First-principles data

Within r²SCAN, gadolinium dihydride (GdH2) (Fm-3m) is found to have a mean Bader atomic volume of gadolinium of 18.4 Å3 and a mean Bader atomic volume of hydrogen of 9.3 Å3.
Cd3PtO2(BO3)2 (C2/m) was studied in r2SCAN+SOC, where its spin splitting ΔEVB equals 0.00 meV, its spin-splitting coefficient αVB equals 0.00 eV Å, its conduction-band spin splitting equals 0.00 meV and its spin-splitting parameter α of the conduction band equals 0.00 eV Å.